DFT (r2SCAN) run on cubic Rh (Fm-3m, cubic), brittle cleavage along a (111) sheet of Be solutes occupying Rh lattice sites, 1 Be per 4 primitive in-plane unit cells (planar density 4.0 × 10¹⁴ cm⁻²), electrically neutral cell, cleaved between layers initially 2.19 Å apart, Be on the relaxed fracture surface finished: net Bader charge of beryllium = 1.38 e, shortest beryllium-rhodium distance = 2.431 Å, vertical position of Be with respect to the outermost host atom (positive outward) = -0.24 Å
DFT (PBEsol) run on La–Ge co-doped polar o-phase ZrO2 (Pca2_1) with La on 12.5% and Ge on 6.25% of cation sites, compensated by vacancies on 3.12% of O sites, σ = 0, Zr26La4Ge2O62 SQS (one configuration), monodomain, direction 1 = longest axis, direction 3 = +P defined from the fluorite structure (remark: not checked against measurements; the polar phase is strongly distorted; a more distorted form of the stress-free polar phase is lower) finished: C11 = 210 GPa, C22 = 313 GPa, C33 = 311 GPa, C23 = 111 GPa, C13 = 71 GPa, C12 = 95 GPa
PBEsol (partly with r2SCAN force constants) + T-matrix and Boltzmann transport run on α-Al2O3 (R-3c, rhombohedral), Hf_Al center, 1E20 defects/cc, defect charge +1, free-carrier scattering off (remark: the same calculation in r2SCAN missed its lab check on dopants that give free carriers) finished: average phonon-defect scattering rate at 2 THz due to the mass difference only = 4.6 ns⁻¹, average phonon-defect scattering rate at 3 THz due to the mass difference only = 77 ns⁻¹, average phonon-defect scattering rate at 4 THz due to the mass difference only = 510 ns⁻¹, average phonon-defect scattering rate at 6 THz due to the mass difference only = 78 ns⁻¹, average phonon-defect scattering rate at 8 THz due to the mass difference only = 67 ns⁻¹, average phonon-defect scattering rate at 12 THz due to the mass difference only = 39 ns⁻¹
transition-state theory on rev-vdW-DF2//r2SCAN+rVV10 run on a-SiO2 slab with 4.1 surface OH per nm², reaction O-H* + Ru(EtCp)2 → O-Ru(EtCp)* + EtCpH (Ru(EtCp)2 = bis(ethylcyclopentadienyl)ruthenium) at a full inhibitor layer of 1,3-diisopropylimidazol-2-ylidene (bound by IiPr + H* → C9H17N2*; 0.7 per nm²), 1.45 nm² surface unit cell, gas-phase pressure of 10 Pa (remark: not checked against measurements; one patch of a glass that a learned potential made; the product can fall back, so it assumes a further step that takes 1 s; the slab has a lower form; with estimated vibrations) finished: log10 of the net rate per site in s⁻¹ at 150 °C, ignoring competing reactions = -16.9, log10 of the net rate per site in s⁻¹ at 250 °C, ignoring competing reactions = -16.3, log10 of the net rate per site in s⁻¹ at 350 °C, ignoring competing reactions = -14.1
r2SCAN ΔSCF on r2SCAN+rVV10 geometries run on clean Ru(0001), C atom (bonded to H, N and 2 C; C-N 1.44 Å, C-C 1.52 Å) of intact adsorbed SiH3(NiPr2), adsorption density 0.99 nm⁻² (remark: not checked against measurements; at best metastable, as a reacted form is lower) finished: core-level C 1s binding-energy shift (relative to C bonded to H, N and 2 C in gaseous SiH3(NiPr2), after adding the adsorbate-free surface's work function) = -0.92 eV, initial-state part of the C 1s shift (relative to C bonded to H, N and 2 C in gaseous SiH3(NiPr2), after adding the adsorbate-free surface's work function) = 1.75 eV, final-state (screening) part of the C 1s shift (relative to C bonded to H, N and 2 C in gaseous SiH3(NiPr2), after adding the adsorbate-free surface's work function) = -2.67 eV
LAK on r2SCAN geometries run on amorphous In-Zn oxide (In:Zn = 1:5), O atom (bonded to 4 Zn at 1.94 to 2.14 Å), defect-free, quenched sample 1 (remark: such values missed their lab check; a learned potential made the glass) finished: C_Q(¹⁷O) = -1.91 MHz
DFT (r2SCAN) run on Al substituting on the Si site at the (211) twin interface in C11b-type MoSi2, one impurity atom per 0.85 nm² (remark: not checked against measurements) finished: Rice-Wang ΔW_sep per solute, most favorable free-surface site on either side of the fracture (< 0 embrittling) = 0.66 eV, Δ(2γ_int), solute at its most stable site on either fracture surface = 0.12 J m-2, free-surface segregation energy ΔE_seg^FS in MoSi2, relative to the solute on a substitutional bulk site, for the most stable site on either fracture surface (negative = segregation favored) = -0.01 eV
scalar-relativistic r2SCAN run on isolated neutral Na–Sb diatomic system, most stable electronic state found finished: ε_HOMO(R = 1.1 Å) = -4.94 eV, ε_HOMO(R = 1.2 Å) = -4.77 eV, ε_HOMO(R = 1.3 Å) = -4.64 eV, ε_HOMO(R = 1.4 Å) = -4.54 eV, ε_HOMO(R = 1.5 Å) = -4.45 eV, ε_HOMO(R = 1.6 Å) = -4.38 eV
CCSD(T)//ωB97X-D3(BJ) run on gaseous Ir(OAc), name: (acetato)iridium (remark: not checked against measurements; a ground state's spin is unsure; spin-contaminated) finished: electron affinity (adiabatic, anion rearranged) = 1.95 eV, vertical detachment energy (VDE) of the structurally rearranged anion = 2.46 eV
DFT (r2SCAN) run on tetragonal Al2Cu (I4/mcm, tetragonal), Ti_Al-H_i pair, structure: θ phase, supercell size: 96 sites (remark: not checked against measurements; the interaction reaches far, so further shells and periodic images may matter) finished: binding energy Eb in the most energetically favorable arrangement identified (positive values indicate attraction) = 0.172 eV
scalar-relativistic r2SCAN run on an isolated pair of neutral He and Pd atoms, lowest electronic state found, relative to the separate atoms (remark: not checked against measurements) finished: E_int at R = 0.07 Å = 10769.6 eV, E_int at R = 0.1 Å = 6256.2 eV, E_int at R = 0.125 Å = 4314.3 eV, E_int at R = 0.15 Å = 3126.1 eV, E_int at R = 0.2 Å = 1837.0 eV, E_int at R = 0.25 Å = 1193.3 eV
a collision-limit estimate on ωB97M(2)//PBE0-D3(BJ) run on gas-phase reaction AlH3(SMe2) → AlH3 + Me2S (remark: not checked against measurements) finished: log10 k∞ (s⁻¹), upper bound, 200 °C = 7.3, log10 k∞ (s⁻¹), upper bound, 300 °C = 8.9, log10 k∞ (s⁻¹), upper bound, 400 °C = 10.0
transition-state theory on rev-vdW-DF2//r2SCAN+rVV10 (no better than guessing on published processes) run on bare TiN(100) surface relative to an amorphous Si3N4 surface with NH2 and NH densities of 4.3 and 4.3 nm⁻², initial uptake of RuO4 after the inhibitor N,N-dimethylaniline (100 Pa; a layer with a one-molecule gap in each cell wherever it stays), precursor pressure at the surface 10 Pa (remark: this method missed its lab check on sticking probabilities; first steps on ideal surfaces, not a film's selectivity; one patch of a glass that a learned potential made; the limits are for a further step that takes 1 s or no time; the slab has a lower form; this approach missed its lab check on selectivity) finished: lower end of the estimated range of log10 of the TiN(100) versus Si3N4 uptake-rate ratio at 350 °C = 7.8, log10 of the TiN(100)/Si3N4 uptake rate ratio, upper limit, at 350 °C = 10.1
HSE06 ΔSCF on r2SCAN geometries run on a-In-Zn-O (cation ratio In:Zn = 1:2), In atom (neighbours O at 2.09, 2.11, 2.12, 2.18 and 2.24 Å; nearest metal Zn at 2.83 Å), melt-quench model no. 1, without defects (remark: not checked against measurements; a learned potential made the glass) finished: In 3d binding energy relative to the average for indium in the defect-free film = -0.22 eV
ωB97M(2)//PBE0-D3(BJ) run on gas-phase reaction [Ge(NEt2)2]2 → 2 Ge(NEt2)2 (remark: not checked against measurements) finished: ΔH_diss at 298 K = 72.3 kJ/mol
DFT (r2SCAN) run on amorphous In2O3 (a-In2O3), O atom (bonded to 4 In; 3.62 Å from the defect) at interstitial H (charge +1; as a hydroxyl; nearest metals In at 2.5 Å, In at 2.6 Å, In at 2.9 Å, In at 3.1 Å and In at 3.3 Å) (remark: not checked against measurements; a learned potential made the glass; the structure isn't a minimum in HSE06; without the cell's charged background, about 0.2 eV higher per unit of positive charge; with the core hole its sign may differ) finished: ΔEB(O 1s, initial state) with respect to the pristine-film O average = 0.25 eV, O 1s binding energy shift in the initial-state approximation, relative to the same atom without the defect = 0.22 eV